First-principles data

MnFe3Co in Imm2, no. 44 by MEAM (force field) → lowest optical phonon at the zone centre (negative if imaginary) 92.26 cm⁻¹
Ni5AuInCo in Immm, no. 71 by r2SCAN meta-GGA → density of states within about 0.4 eV of the Fermi level 0.855 states/eV per atom, spin polarisation near the Fermi level -62.43 %, largest spin moment on one atom 2.196 μB, energy of mixing from Ni5AuIn2 and Ni5AuCo2 in the I4/mmm structure 43.44 meV/atom
Ir3Co in Imm2, no. 44, (100) surface plane, 6.7 Å thin film by vdW-DF-C09 → work function 4.49 eV
MoAlB4 in Immm, no. 71, F-for-B substitution, 1 out of 16 by r2SCAN meta-GGA → substitution energy 0.31 eV